Computed values

At the PET-MAD-S 1.6+D3(BJ) (machine-learned potential) level, KNaTe (space group F-43m) shows an energy of mixing ΔE_mix (reference states: K2Te and Na2Te, both in space group Fm-3m) of 47.88 meV atom⁻¹.